When Zn15GeSe16 in No. 217 is calculated with HSE06, the computed band gap with SOC is 1.48 eV, the theoretical density is 5.08 g/cm3 and the E_compound − E_competing phases is 38 meV atom⁻¹.

When ZnAl2Te4 in No. 82 is calculated with HSE06, the computed E_gap is 2.45 eV.

We ran HSE06 with spin-orbit coupling on TlBiO3 in Pca21 and found that its HSE06+SOC band gap is 1.73 eV, its spin splitting at the top of the valence band with the HSE06 hybrid functional is 0.000 meV, its HSE06 linear spin-splitting constant α_VBM is 0.02 eV Å, its Rashba character of the spin texture around the valence band maximum in HSE06 is 0.00 %, its CBM spin splitting (HSE06) is 0.000 meV and its HSE06 k-linear spin-splitting coefficient at the CBM is 0.05 eV Å.

When Al2Ge2O7 in C2/c (carriers: electrons) is calculated with HSE06 with spin-orbit coupling where it matters, at 300 K, the m*_DOS,e (HSE06) is 0.40 mₑ.

We ran r2SCAN on ordered Hf0.25Ti0.75N in No. 221 and found that its bulk elastic modulus is 287 GPa.

When the Sr4GeTe2 (101) surface in No. 122 is calculated with r2SCAN (remark: may be polar), the E_surf is 0.57 J/m^2.

When Ca4NbO4 in No. 139 is calculated with r2SCAN, the bulk elastic modulus is 121 GPa.

When RhVO4 in Cmcm is calculated with DD-r2SCANH with spin-orbit coupling, the computed E_gap is 2.21 eV.

We ran r2SCAN+rVV10 on the (31-1) surface of GdCuHg6Zn8Se8S8 in Cm and found that its E_surf is 0.49 J/m^2.

When Li2InAlTeSe3 in No. 7 is calculated with r2SCAN+rVV10, the E_form is -1.04 eV per atom.

We ran PBEsol on BaSrCa5Bi2SiO6 in No. 63 and found that its atomic volume is 20.7 Å³ per atom.

We ran SCAN on Sc2Ru5RhAl4 in No. 164 and found that its E_form is -0.83 eV per atom.

We ran r2SCAN+rVV10 on CsTi3Sb3 in No. 12 and found that its weighted surface energy γ̄ (Wulff shape) is 0.37 J/m^2, its largest {hkl} Wulff area fraction is 68 %, its flatness of the minimum-surface-energy crystal shape is 4.06, its particle elongation (Gibbs–Wulff construction) is 1.04, its degree of sphericity of the equilibrium crystal habit is 0.66 and its 5 nm particle formation energy is -0.462 eV per atom.

We ran r2SCAN+rVV10 on NbS3 in No. 11 and found that its computed E_gap is 0.00 eV. When NbS3 (type II, P21/m) is measured, the band gap is 0.38 eV (Peierls (CDW) gap 2Δ, below the Peierls transition, resistivity).

When Na3AuTe2Br12 in P-1 is calculated with r2SCAN+rVV10, the E_form is -0.81 eV per atom.

When Ta3Co2OsN in No. 227 (NM calculation) is calculated with r2SCAN, the E_form is -0.54 eV per atom.

We ran r2SCAN+rVV10 on MgIn2Se4 in I-4 and found that its computed E_gap is 1.85 eV.

We ran r2SCAN on D019 Ti3Al and found that its net magnetization is 0.00 Bohr magnetons per atom.

We ran r2SCAN on the Mg2SnSiN4 (102) surface in No. 121 and found that its ionization energy is 5.09 eV.

We ran r2SCAN+rVV10 on Ru2TeS3 in R3 and found that its elastic shear modulus is 109 GPa and its modulus of elasticity in tension is 267 GPa.

When the Ba2RuGe3 (33-61) surface in No. 189 is calculated with r2SCAN (remark: perhaps lowered by a distortion), the E_surf is 0.47 J/m^2.

When K2LiVO4 in No. 12 is calculated with r2SCAN, the elastic shear modulus is 15 GPa and the modulus of elasticity in tension is 41 GPa.

When CsScTe4 in C2/m is calculated with r2SCAN+rVV10, the atomic volume is 36.7 Å³ per atom.

We ran r2SCAN+rVV10 on Ba2As in No. 160 and found that its theoretical density is 3.90 g/cm3, its E_compound − E_competing phases is 179 meV atom⁻¹, its E_coh is 3.47 eV per atom and its electronic density of states at the Fermi level N(EF) is 0.34 per eV per atom.